Simulation summary

r²SCAN+rVV10 predicts that one Ne atom in Y2Si2O7 (amorphous) (at one cell's bottleneck, in a ring of 3 Y, 1 Si and 4 O atoms, centred 1.74 Å from the nearest atom of the undisturbed glass, closest contact Ne to O 2.27 Å) (remark: a learned potential made the glass; bonds of the glass change) has a length of the hop over the barrier of 4.5 Å, a largest net move of an atom of the glass in the hop over the barrier of 0.3 Å, a barrier of that single hop from its shallower side (at coarser settings) of 0.94 eV and a barrier of that single hop from its deeper side (at coarser settings) of 1.35 eV.
r²SCAN+rVV10 gives one N2 molecule in Zr2Al2O7 (amorphous) (at one cell's bottleneck, in a ring of 3 Al, 2 Zr and 5 O atoms, centred 0.52 Å from the nearest atom of the undisturbed glass, closest contact N to O 2.16 Å) (remark: a learned potential made the glass; bonds of the glass change; for the intact gas, which may also react with the glass) a length of the hop over the barrier of 4.2 Å, a largest net move of an atom of the glass in the hop over the barrier of 0.5 Å, a barrier of that single hop from its shallower side (at coarser settings) of 1.36 eV and a barrier of that single hop from its deeper side (at coarser settings) of 1.69 eV.